First-principles data

With r2SCAN, we obtain for Au₈Ag₂InGa (#12) a density of 15.49 g/cm³, a mean distance to the nearest neighbour of 2.825 Å, a lattice constant a of 8.369 Å, a lattice constant b of 8.569 Å, a lattice constant c of 6.261 Å and a β of the conventional cell of 109.4 °.
Calculations on Y₂CuAgSe₄ (#6) with HSE06 yield a density of 5.546 g/cm³, a mean distance to the nearest neighbour of 2.586 Å, a mean distance from Cu to its 4 nearest neighbours of 2.502 Å and a mean distance from Ag to its 4 nearest neighbours of 2.658 Å.